With HSE06 on r²SCAN geometries, we obtain for an O atom (bonded to 2 In and 2 Ga; 2.59 Å from the defect) at an O vacancy holding two H (charge 0; as two H on metals; the missing O was bonded to 2 In and 1 Zn; nearest metals In at 2.0 Å, Zn at 2.1 Å, In at 2.1 Å, Zn at 3.6 Å and Zn at 3.6 Å) in low-density a-InGaZnO4 model with ρ = 5.53 g·cm⁻³ (remark: such values missed their lab check; a learned potential made the glass) a quadrupole coupling C_Q of ¹⁷O of -2.78 MHz.
With harmonic transition-state theory on r²SCAN+rVV10//rev-vdW-DF2, we obtain for the decomposition of adsorbed CH2C to adsorbed CH2 and adsorbed atomic carbon over the Si-terminated (021) surface of C49-phase TiSi2 (lattice constants a < c < b) (remark: the same calculation in rev-vdW-DF2 missed its lab check on barriers) a log10 of the forward rate constant in s⁻¹ (200 °C) of 2.3, a log10 of the forward rate constant in s⁻¹ (300 °C) of 4.1, a log10 of the forward rate constant in s⁻¹ (400 °C) of 5.4 and a log10 of the backward rate constant in s⁻¹ (300 °C, per site at unit coverages) of 0.0.
Calculations on an O atom (bonded to H and C, and to Hf of the surface; donating an H bond to O) of intact adsorbed EtOH on clean (-111)-oriented monoclinic HfO2 surface (surface concentration Γ = 0.76 nm⁻²) with r²SCAN+rVV10 yield a bond length O-H of 1.06 Å, a bond length O-C of 1.43 Å, a bond length O-Hf (to the surface) of 2.21 Å, a hydrogen-bond length from H to its acceptor (donated to O) of 1.46 Å and a height above the adsorbate-free surface's top heavy atom of 0.7 Å.
Calculations on the initial uptake of tricarbonyl(trimethylenemethane)ruthenium after the inhibitor bis(dimethylamino)dimethylsilane (100 Pa; a layer with a one-molecule gap in each cell wherever it stays, which leaves SiOCH with none) on OH-terminated Cu2O(100) (5.6 bridging groups per nm², a model for native Cu oxide) relative to methyl-terminated amorphous SiO2 (2.8 Si-CH3 and 1.4 OH per nm², a model for SiOCH) (precursor partial pressure 10 Pa) with transition-state theory on r²SCAN+rVV10 (no better than guessing on published processes) (remark: this method missed its lab check on sticking probabilities; first steps on ideal surfaces, not a film's selectivity; one patch of a glass that a learned potential made; the limits are for a further step that takes 1 s or no time; the slab may have a lower form; this approach missed its lab check on selectivity; uptake on SiOCH may be too low; uptake on oxidised Cu is rough) yield a lower limit of log10 of the uptake rate on oxidised Cu over that on SiOCH (150 °C) of -0.1, a lower limit of log10 of the uptake rate on oxidised Cu over that on SiOCH (250 °C) of -0.1, a lower limit of log10 of the uptake rate on oxidised Cu over that on SiOCH (350 °C) of -0.1, a upper limit of log10 of the uptake rate on oxidised Cu over that on SiOCH (150 °C) of 6.2, a upper limit of log10 of the uptake rate on oxidised Cu over that on SiOCH (250 °C) of 6.3 and a upper limit of log10 of the uptake rate on oxidised Cu over that on SiOCH (350 °C) of 7.3.
Calculations on the gas-phase DI channel e⁻ + GaHF2 → 2e⁻ + GaF2⁺ + H with ωB97M-V//ωB97X-D3(BJ) (remark: not checked against measurements) yield a thermochemical threshold energy at 0 K of 12.64 eV.
Calculations on w-AlN with Be at 6.25% of the metal sites and charge-balancing vacancies at 2.08% of the N sites (no applied stress, one quasirandom Al45Be3N47 supercell, single-domain homogeneous reversal by way of the h-BN-type structure) with r²SCAN+rVV10 yield a volume per cation site (at the transition state) of 19.38 Å³, a c/a ratio (at the transition state) of 1.293 and a calculated band gap (at the transition state) of 1.7 eV.
Calculations on tetragonal (P42/nmc) Hf0.5Zr0.5O2 with La on 6.25% of the cation sites and compensating vacancies on 1.56% of the O sites (clamped to the polar phase's (001) plane at -1% biaxial strain, in its own lowest orientation, one quasi-random Hf15Zr15La2O63 cell) with DFT-LDA (remark: the same calculation in r2SCAN+rVV10 missed its lab check) yield an energy relative to the polar Pca21 film of 9.1 meV per formula unit.
With rev-vdW-DF2//r²SCAN+rVV10, we obtain for the reaction N-H* + Ru(tmm)(CO)3 → N-Ru(CO)3(tmm·H)* (Ru(tmm)(CO)3 = tricarbonyl(trimethylenemethane)ruthenium) at a full inhibitor layer of benzotriazole (bound by benzotriazole + NH2* → C6H4N3* + NH3; 3.4 per nm²), less one molecule per cell, on a-Si3N4 with 4.3 NH2/nm² and 4.3 NH/nm² (1.16 nm² surface unit cell) (remark: not checked against measurements; its edge-sharing tetrahedra may be unusually reactive; one patch of a glass that a learned potential made; the slab has a lower form) a reaction energy (from the separated reactants to the adsorbed products) of 0.67 eV.
Calculations on hydroxylated monoclinic ZrO2(-111) (4.5 bridging OH per nm²) with adsorbed SiH3Cl (molecular adsorption, coverage 0.75 nm⁻²) with HSE06-D3//r²SCAN+rVV10 (remark: not checked against measurements; a bond of the surface opens) yield an adsorption energy (negative if bound) of -1.89 eV.
With ωB97M-V/SMD//B3LYP-D4, we obtain for the wet-etch step in which aqueous F⁻ breaks the Ti-N bond of Ti(OH)3-NHTi(OH)3 (a surface cluster model of surface-oxidized titanium nitride) (3 additional explicit water molecules, 1 M etchant, pathway in which the metal first binds the incoming group) (remark: this method missed its lab check; the change with temperature is unreliable; the metal has fewer neighbors than in many solids, so may react far more easily than its film; the metal may hold too few waters; ωB97M-V's barriers on metals are below measured ones; forms with a further bridge, which can be much lower, were left out) a Gibbs energy barrier at 80 °C (largest rise from the reactants or any minimum reached first) of 20.1 kJ/mol and a log10 of the Eyring rate per bond in s⁻¹ (80 °C, 1 mol/L of etchant) of 9.9.
With r²SCAN ΔSCF on r²SCAN+rVV10 geometries, we obtain for a Cl atom (bonded to 3 Ru of the surface; one of 2 alike) of reacted Si(nPr)Cl3 (split into C3H7ClSi (on O and Ru) and 2 × Cl (on Ru)) on Ru(0001) with one hcp-bound O atom per four top-layer Ru atoms (2×2 periodicity) (surface concentration Γ = 0.99 nm⁻²) (remark: its lab check passed, but had no case like this; other products may be lower) a core-level Cl 2p3/2 binding energy (from the Fermi level, calibrated to one measured line) of 198.46 eV.
With RPBE, we obtain for a Cd substitutional in face-centered cubic Al (remark: the same calculation in PBEsol missed its lab check) an isotropic principal value of the elastic dipole (positive if it expands the crystal) of 3.7 eV.
With PBEsol ΔSCF on r²SCAN+rVV10 geometries, we obtain for a C atom (in C5H13OSi; bonded to H, O and 2 C) of the adsorbed product of the step O-SiMe2(NMe2)* + iPrOH → O-SiMe2(OiPr)* + HNMe2 (earlier: SiMe2(NMe2)2 binds at O-H and loses NMe2 as HNMe2) on OH-terminated α-cristobalite SiO2(101) bearing 4.9 single Si–OH groups per square nanometer (surface concentration Γ = 0.61 nm⁻²) (remark: its lab check passed, but had no case like this; the product may have lower forms) a core-level C 1s binding energy (from the vacuum level of the adsorbate-free surface, calibrated to one measured line) of 292.61 eV.
With DFT-LDA, we obtain for La,Nb-codoped polar orthorhombic ZrO2 (Pca2₁) with 6.25% La and 6.25% Nb on the cation sites ((001) film, -2% biaxial strain, one Zr28La2Nb2O64 SQS) (remark: not checked against measurements) a mean static permittivity (at fixed strain) of 26.6, a static permittivity normal to the film (at fixed strain) of 30.5, a mean optical permittivity of 5.60, a static permittivity along the long axis a (at fixed strain) of 21.6, a static permittivity along b (at fixed strain) of 27.8 and a static permittivity along the polar axis c (at fixed strain) of 30.5.
With LAK on r²SCAN geometries, we obtain for an O atom (bonded to 2 In and 1 Ga; 1.81 Å from the defect) at interstitial H (charge -1; as a hydroxyl; nearest metals Zn at 2.3 Å, Ga at 2.5 Å, In at 2.5 Å, Zn at 2.7 Å and Ga at 2.8 Å) in amorphous In-Ga-Zn oxide (In:Ga:Zn = 4:1:1) (remark: such values missed their lab check; a learned potential made the glass; it may ionize in a larger cell; metals trap two of the electrons, and in HSE06 such forms are almost never as stable as charge +1; the sign means little, as η is near 1) a quadrupole coupling C_Q of ¹⁷O of 3.64 MHz.
With HSE06 on r²SCAN+rVV10 geometries, we obtain for layered hexagonal (held flat) AlN with Sc on 33.3% of the cation sites (clamped to the wurtzite phase's (0001) plane at +1% biaxial strain, one quasi-random Al32Sc16N48 cell) (remark: not checked against measurements) a highest filled level relative to the wurtzite film's (aligned at the anions) of 1.28 eV and a lowest empty level relative to the wurtzite film's (aligned at the anions) of -0.53 eV.